Calculated properties

rev-vdW-DF2 run on TiHf₂S₆ (space group C2/m, monoclinic) finished: length of lattice vector a = 13.07 angstrom, b-axis length = 3.547 angstrom, c lattice constant = 8.425 angstrom, ρ = 5.262 g cm⁻³, mean nearest-neighbour distance = 2.480 angstrom, lattice parameter β (conventional cell) = 105.3 deg
PBE run on ZnSiS3 (space group R3c) finished: length of lattice vector a = 6.077 angstrom, c lattice constant = 16.25 angstrom, ρ = 3.635 g cm⁻³, mean nearest-neighbour distance = 2.289 angstrom
PBEsol run on BiInAu₁₀ (space group C2, monoclinic), (100) plane strained biaxially by -1.5% finished: length of lattice vector a = 10.27 angstrom, b-axis length = 4.957 angstrom, c lattice constant = 8.968 angstrom, ρ = 17.47 g cm⁻³, mean nearest-neighbour distance = 2.856 angstrom, minimum first-shell coordination distance d_min of In = 2.852 angstrom
LDA run on SnPb₄S₃Te₂ (space group I4mm, tetragonal), (001) plane strained biaxially by -1.5% finished: length of lattice vector a = 4.236 angstrom, c lattice constant = 30.40 angstrom, ρ = 7.906 g cm⁻³, mean nearest-neighbour distance = 2.872 angstrom, minimum first-shell coordination distance d_min of Pb = 2.810 angstrom, distance from Pb to its farthest first-shell neighbor = 3.489 angstrom
rev-vdW-DF2 run on MgSnS₂ (space group P4mm, tetragonal), at a pressure of 1 GPa finished: length of lattice vector a = 4.886 angstrom, c lattice constant = 3.949 angstrom, ρ = 3.649 g cm⁻³, mean nearest-neighbour distance = 2.546 angstrom, minimum first-shell coordination distance d_min of Mg = 2.466 angstrom, distance from Mg to its farthest first-shell neighbor = 2.466 angstrom
PBEsol run on VMg₄N₄ (space group P4̄3m, cubic), ferromagnetic order finished: length of lattice vector a = 4.777 angstrom, ρ = 3.111 g cm⁻³, mean nearest-neighbour distance = 2.044 angstrom
PBEsol run on BiGaFe₃Cr₃ (space group Pm, monoclinic), uniaxially strained by -4.5% along [100] (remark: doubtful) finished: length of lattice vector a = 5.067 angstrom, b-axis length = 4.156 angstrom, c lattice constant = 5.352 angstrom, ρ = 9.628 g cm⁻³, mean nearest-neighbour distance = 2.402 angstrom, minimum first-shell coordination distance d_min of Fe = 2.276 angstrom
r2SCAN run on SnNbCa₂O₆ (space group I4/m, tetragonal), at a pressure of 5 GPa finished: length of lattice vector a = 5.538 angstrom, c lattice constant = 8.042 angstrom, ρ = 5.221 g cm⁻³, mean nearest-neighbour distance = 2.097 angstrom, minimum first-shell coordination distance d_min of Nb = 1.970 angstrom, distance from Nb to its farthest first-shell neighbor = 2.039 angstrom
PBE run on YBaAs (space group I4/mmm, tetragonal), (110) plane strained biaxially by -2% finished: length of lattice vector a = 4.437 angstrom, c lattice constant = 17.23 angstrom, ρ = 5.900 g cm⁻³, mean nearest-neighbour distance = 2.915 angstrom, minimum first-shell coordination distance d_min of As = 2.828 angstrom, distance from As to its farthest first-shell neighbor = 3.422 angstrom
r2SCAN run on Zr₃CN (space group R3̄, rhombohedral), uniaxially strained by -0.8% along [0001] finished: length of lattice vector a = 5.708 angstrom, c lattice constant = 15.84 angstrom, ρ = 6.679 g cm⁻³, mean nearest-neighbour distance = 2.285 angstrom, minimum first-shell coordination distance d_min of N = 2.283 angstrom, distance from N to its farthest first-shell neighbor = 2.323 angstrom
PBEsol run on NiPtSi₂ (space group P2₁, monoclinic), (001) plane strained biaxially by +2% finished: length of lattice vector a = 5.912 angstrom, b-axis length = 5.497 angstrom, c lattice constant = 6.683 angstrom, ρ = 9.479 g cm⁻³, mean nearest-neighbour distance = 2.348 angstrom, minimum first-shell coordination distance d_min of Pt = 2.402 angstrom
PBEsol run on AgCu2Sn (space group F-43m) finished: length of lattice vector a = 6.284 angstrom, ρ = 9.465 g cm⁻³, mean nearest-neighbour distance = 2.721 angstrom
PBEsol run on Co₃RuGe₂Si₂ (space group Cm, monoclinic), (001) plane strained biaxially by -3% finished: length of lattice vector a = 11.06 angstrom, b-axis length = 3.584 angstrom, c lattice constant = 5.067 angstrom, ρ = 8.051 g cm⁻³, mean nearest-neighbour distance = 2.306 angstrom, minimum first-shell coordination distance d_min of Ge = 2.305 angstrom
PBEsol run on Ta2O5 (space group Pmmn), +2.25% biaxial strain in the (001) plane finished: length of lattice vector a = 3.925 angstrom, b-axis length = 13.29 angstrom, c lattice constant = 3.851 angstrom, ρ = 7.309 g cm⁻³, distance from Ta to its farthest first-shell neighbor = 2.244 angstrom [experiment: unstrained Ta2O5 (α, tetragonal): density = 8.53 g/cm³ (X-ray)]
PBEsol run on SnVSe₄, 2D form finished: length of lattice vector a = 3.457 angstrom, b-axis length = 6.584 angstrom, mean nearest-neighbour distance = 2.517 angstrom, vertical height h between the lowest and highest atoms = 3.127 angstrom
PBEsol run on WTiCP (space group R3m, rhombohedral), (101̄0) plane strained biaxially by +1.2% finished: length of lattice vector a = 3.123 angstrom, c lattice constant = 17.78 angstrom, ρ = 9.019 g cm⁻³, mean nearest-neighbour distance = 2.212 angstrom, minimum first-shell coordination distance d_min of Ti = 2.092 angstrom, distance from Ti to its farthest first-shell neighbor = 2.109 angstrom
PBEsol run on PtRuO₄ (space group Cmmm, orthorhombic), uniaxially strained by +1% along [010] finished: length of lattice vector a = 6.364 angstrom, b-axis length = 6.429 angstrom, c lattice constant = 3.122 angstrom, ρ = 9.362 g cm⁻³, mean nearest-neighbour distance = 1.957 angstrom, minimum first-shell coordination distance d_min of Pt = 2.001 angstrom
PBE run on FeSm₃Si₂ (space group Pnma, orthorhombic) finished: length of lattice vector a = 11.69 angstrom, b-axis length = 4.167 angstrom, c lattice constant = 11.38 angstrom
PBE+D3(BJ) run on PdAsSe (space group Immm, orthorhombic), at a pressure of 10 GPa finished: length of lattice vector a = 3.600 angstrom, b-axis length = 5.323 angstrom, c lattice constant = 10.37 angstrom, ρ = 8.704 g cm⁻³, mean nearest-neighbour distance = 2.587 angstrom, minimum first-shell coordination distance d_min of Pd = 2.581 angstrom [experiment: PdAsSe (kalungaite, Pa-3) at ambient pressure: density = 7.59 g/cm³ (calculated from X-ray cell, natural mineral)]
r2SCAN run on In2Al3PAs4 (space group Cm) finished: length of lattice vector a = 21.32 angstrom, b-axis length = 4.103 angstrom, c lattice constant = 5.801 angstrom, ρ = 4.360 g cm⁻³, mean nearest-neighbour distance = 2.455 angstrom, lattice parameter β (conventional cell) = 105.7 deg
PBEsol run on Zr3Ag3Hg2 (space group Pmm2), at 8 GPa finished: length of lattice vector a = 4.870 angstrom, b-axis length = 5.775 angstrom, c lattice constant = 5.189 angstrom, ρ = 11.36 g cm⁻³, mean nearest-neighbour distance = 2.859 angstrom, minimum first-shell coordination distance d_min of Ag = 2.808 angstrom
LDA run on LaLuN2 (space group P4/mmm) finished: length of lattice vector a = 3.513 angstrom, c lattice constant = 4.978 angstrom, ρ = 9.242 g cm⁻³, mean nearest-neighbour distance = 2.484 angstrom
PBE run on AlGa₂Ni₂Tm (space group P6/mmm, hexagonal) finished: length of lattice vector a = 8.939 angstrom, c lattice constant = 4.054 angstrom
PBE run on 2H-silver gallium oxide finished: length of lattice vector a = 3.039 angstrom, c lattice constant = 12.52 angstrom, ρ = 6.951 g cm⁻³, mean nearest-neighbour distance = 2.049 angstrom